PBEsol+D3(BJ) gives Ga2AlN2P [P3m1] (pressure: 5 GPa) a density of states within about 0.2 eV of the Fermi energy of 0.093 states/eV per atom.

RPA@r2SCAN gives CaIn2S4 [I422] an E_f of -1.2 eV atom⁻¹.

AM05 gives PdTe [F-43m] a density of states within about 0.2 eV of the Fermi energy of 0.824 states/eV per atom.

DFT-PBEsol predicts that Fe2Si [P-3m1] (uniaxially strained by +1.6% along [0001], zero transverse strain) has a mean distance to the closest neighbouring atom of 2.366 Å, a shortest Fe–X distance (X in the first shell) of 2.347 Å and a d_max from Fe to its first coordination shell of 2.442 Å.